Calculated properties

formula, symmetry, theory, result
triclinic Cr₂Ti₃Sb(PO₄)₆, P1, r2SCAN+U, enthalpy of formation -2.5 eV per atom
La6Sb2As3Se, C2/m, r2SCAN+rVV10, ρλ figure of merit along the worst transport axis 50.6 ×10⁻¹⁶ Ω m²
Pb2PaCl8, C2/m, r2SCAN+rVV10, theoretical band gap 1.2 eV
rhombohedral YSb₅O₁₂, R3̄m, r²SCAN, ∂Eg/∂p 33.0 meV/GPa; theoretical band-gap deformation potential dE_g/d ln V -3.30 eV; theoretical rate of change of the minimum vertical gap with the natural logarithm of volume -3.73 eV; incompressibility K 100 GPa
monoclinic Rb₂KNpCl₆, P2₁/c, HSE, theoretical band gap 3.8 eV
cubic CsBaRhF₆, F4̄3m, r2SCAN+SOC, SOC-induced split-off energy of the valence band 0.23 eV; SOC-induced valence-band spin splitting 0.00 meV; SOC-induced conduction-band spin splitting 0.00 meV
tetragonal Sr₃SnSe₄, P4/mmm, r2SCAN+rVV10, 5s orbital population per Sn atom (occupied states) 1.9; centroid of the occupied Sn 5s PDOS (E_VBM = 0) -6.01 eV; 5p orbital population per Sn atom (occupied states) 1.7; 4p orbital population per Se atom (occupied states) 5.2; centroid of the occupied Se 4p PDOS (E_VBM = 0) -2.49 eV
monoclinic CsPbAcSe₃, P2₁/m, r2SCAN+rVV10, E_above_hull 95 meV per atom; cohesive energy Ec 4.17 eV per atom; density 5.63 g/cm3; ΔEf with SOC -1.508 eV per atom
Sr2GaSn6, Amm2, r²SCAN, 4s orbital population per Ga atom (occupied states) 1.2; occupied Ga 4s band centre relative to EF -7.30 eV; 4p orbital population per Ga atom (occupied states) 2.4; occupied Ga 4p band centre relative to EF -4.19 eV; 5s orbital population per Sn atom (occupied states) 1.5; occupied Sn 5s band centre relative to EF -7.17 eV
beta-K2SO4-type Cs₂ZnCl₄, -, r2SCAN+rVV10, effective mass of electrons along the crystallographic a axis 0.43 m_e; electron m* (∥ c) 0.43 m_e; electron effective mass me* along the b direction 0.44 m_e
orthorhombic LaGd₂Mg₃CdIn₂, Amm2, r²SCAN, ħω_p 1.81 eV; root mean square (RMS) electron velocity on the Fermi surface 2.79 ×10⁵ m/s; ρ·λ 45.3 ×10⁻¹⁶ Ω m²; lowest Drude plasma frequency 1.14 eV; maximum plasma frequency 2.66 eV; ρλ along the most favorable axis 22.8 ×10⁻¹⁶ Ω m²
triclinic C₁₂H₈Cl₂CoN₄S₂, P1̄, r2SCAN+rVV10 shifted to the HSE06 gap, energy at which direct absorption first reaches 1 per micrometre 2.82 eV; theoretical energy difference ΔE (absorption onset minus band gap) 0.02 eV; energy at which direct absorption first reaches 10 per micrometre 2.94 eV; direct-transition absorption coefficient α(589 nm) 0.00 per μm; maximum theoretical PV efficiency for a 0.5-micrometer-thick absorber (direct absorption only) 4.2 %